## non-crystalline InGaZnO4, Ga atom (bonded to 4 O; 3.59 Å from the defect) at interstitial H (charge +1; as a hydroxyl; nearest metals Zn at 2.4 Å, Zn at 2.5 Å, Zn at 2.5 Å, In at 2.7 Å and Ga at 2.9 Å)
r2SCAN results
remark: such values missed their lab check; a learned potential made the glass; the sign means little, as η is near 1
quadrupole coupling C_Q of ⁷¹Ga: -17.0 MHz
field-gradient asymmetry η: 0.99

## a-InGaO (In:Ga = 1:1), Ga atom (bonded to 4 O; 2.78 Å from the defect) at interstitial H (charge -1; as a hydroxyl; nearest metals Ga at 2.4 Å, Ga at 2.5 Å, Ga at 2.5 Å, Ga at 2.8 Å and In at 2.9 Å)
HSE06 on r2SCAN geometries results
remark: such values missed their lab check; a learned potential made the glass; it may ionize in a larger cell; metals trap two of the electrons, and in HSE06 such forms are almost never as stable as charge +1; includes a lasting rearrangement of the glass
quadrupole coupling C_Q of ⁷¹Ga: -26.6 MHz